Simulation summary

## tetragonal Ni2AgCuIn8 in P422
BEEF-vdW results
remark: doubtful: it includes the strain energy of another functional's geometry
formation energy: 0.0 eV per atom

## tetragonal BaIn2Ga2 in I4/mmm, (100)-oriented surface, film 4.7 angstroms in thickness
r²SCAN results
density of states within about 0.2 eV of the Fermi level: 0.722 states/eV per atom

## K3Mg2ZnAs3O12 in C2
r²SCAN results
volume: 17 Å³ per atom

## In5Al2Sb7 in Cm, B substituting for Al (site 1 of 2), 1 in 6
vdW-DF3-opt1 results
calculated gap between filled and empty levels: 0.000 eV

## tetragonal PoGa2Se4 in I4/m, (100)-oriented surface, film 11.3 angstroms in thickness
r²SCAN results
ionization energy: 5.8 eV

## trigonal AuCu3Sn4 in P-3m1, neutral vacancy on the copper sublattice (site 3 of 4), 48 atoms per supercell, pure elements as reference
SevenNet-0 (machine-learned potential) results
formation energy: 0.2 eV

## ZnAl in P4/nmm, neutral Zn-on-Al antisite, 32-atom cell, Zn-rich
LDA results
remark: doubtful: it includes the strain energy of another functional's geometry
formation energy: 0.1 eV

## δ-Pd2Al3 in P-3m1
r²SCAN results
density of states within about 0.4 eV of the Fermi level: 0.228 states/eV per atom

## Ni2Sn2Sb in P21/m
r²SCAN results
volume: 19 Å³ per atom

## orthorhombic Ba2HfOS3 in Immm, phosphorus dopant on a sulfur site (next to 1 Hf), 1 of 15 replaced
HSE06 results
remark: doubtful: it includes the strain energy of another functional's geometry
substitution energy: 3.1 eV

## rhombohedral Mn3WO6 in R-3, neutral native oxygen interstitial, 40 atoms per supercell, pure elements as reference
r²SCAN results
remark: not the ground state
formation energy: -0.9 eV

## tetragonal In4SbSe3 in I4/mmm, (100)-oriented surface, film 14.7 angstroms in thickness
HSE06 results
remark: doubtful: it includes the strain energy of another functional's geometry
surface energy: 0.3 J/m²